DFT results

| Formula | Symmetry | Method | Density of states within about 0.4 eV of the Fermi level [states/eV per atom] |
|---|---|---|---|
| NbIrSi | Pnma | HSE12 | 0.167 |